First-principles data

TiPtSi [F$\bar{4}$3m, cubic] was studied in DFT (r2SCAN), where its mean atomic volume equals 16.8 Å^3/atom.
Within hybrid DFT (HSE06), Sr2SiSe3S [P21] is found to have a computed direct band gap of 3.41 eV.
Within DFT (r2SCAN), Sr$_{2}$Pt$_{2}$Cd [Immm, orthorhombic] is found to have a total solar absorptance of a smooth, flat surface of 47 %, a localized surface plasmon resonance quality factor −ε$_{1}$/ε$_{2}$ at 633 nm of 0.06, a 633 nm reflectivity of 42 %, a T$_{vis}$ (daylight, 10 nm thick film) of 38 %, a difference in reflectivity between polarization directions at a wavelength of 633 nm of 28 points and an avg. imaginary dielectric constant from band-to-band transitions (800–2500 nm) of 18.5.
silver bromide [Cmcm, orthorhombic] was studied in vdW-DF-cx, where its magnetic moment per atom equals 0.00 μB per atom.
Within DFT (r2SCAN), CoNiBeSi [R$\bar{3}$m, rhombohedral] is found to have a K$_{0}$ of 217 GPa.
Cs$_{5}$Hg$_{6}$Sn$_{5}$F$_{29}$ [P2/m, monoclinic] was studied in hybrid DFT (HSE06), where its computed direct band gap equals 3.58 eV.
Within r²SCAN+rVV10, Ba$_{2}$BiBrCl$_{6}$ [Immm, orthorhombic] is found to have a mean atomic volume of 28.1 Å^3/atom.
Within DFT (r2SCAN), Sm$_{2}$ScV$_{3}$O$_{12}$ [I4$_{1}$/amd, tetragonal] is found to have a heat of formation of -3.21 eV per atom.